DFT results

We ran MACE-MPA-0+D3(BJ) (machine-learned potential) on BaSrSe2O8 [R-3, no. 148] and found that its Voigt–Reuss–Hill shear modulus is 19.49 GPa, its E_VRH is 51.30 GPa, its elastic stiffness coefficient c11 is 72.87 GPa, its elastic stiffness coefficient c12 is 37.90 GPa, its elastic stiffness coefficient c13 is 36.02 GPa and its elastic stiffness coefficient c33 is 56.56 GPa.